DFT results

At the r²SCAN+rVV10 with dielectric-dependent hybrid r²SCAN band edges level, a GaSb(100) [F-43m]/InP(100) [F-43m] stack, fit 2 (remark: this method missed its lab check) shows a CBO (GaSb − InP) of 0.10 eV.

According to HSE06, a CdSe(110) [F-43m]/InAs(110) [F-43m] stack (remark: this method missed its lab check) has a CBO (CdSe − InAs) of 0.26 eV.